First-principles data

crystal  symmetry  functional  enthalpy of formation [eV per atom]
CoF9V2  C2  r²SCAN+U  -2.88
ordered Zr0.5Ti0.5Cr2  P-3m1  r²SCAN  0.15
Mg3PdSn  Pmma  r²SCAN  -0.35
Sc5In2Si2  Cmce  r²SCAN  -0.65
HgPuSe4Tl2  P2/m  r²SCAN+rVV10  -0.80
Ac2GaO6Sc  Fm-3m  r²SCAN  -3.38
Cu3F8Rh  P1  r²SCAN+U  -1.68
B2O5Te  C2/c  r²SCAN+rVV10  -1.95
Ba2InSn2  C2/m  r²SCAN  -0.73
CeLiOSe  P4/nmm  r²SCAN  -2.63
Ag3Cs4CuF12  Im-3m  r²SCAN  -2.17
V2Pd4Au3  C2/m  r²SCAN  -0.19
AgCo2Zr2  P4/mbm  r²SCAN  -0.16
C12H8CuN6O7  C2/c  r²SCAN+rVV10  -0.12
B4FeNb  P6/mmm  r²SCAN  -0.38
C20H20N2O8  P-1  r²SCAN+rVV10  -0.36
Ag5MgZn  P4/mmm  r²SCAN  -0.01
NaBiP2S6  P1  r²SCAN  -0.58
NiPt3Zn  C2/m  r²SCAN  -0.25
CoPt4  I4/mmm  r²SCAN  -0.08
GaLiPdZr  F-43m  r²SCAN  -0.67
Al4CoPr  Pmma  r²SCAN  -0.50
MgO48P12V8  P1  r²SCAN+U  -2.46
PbTe2  Pnnm  r²SCAN+rVV10  -0.22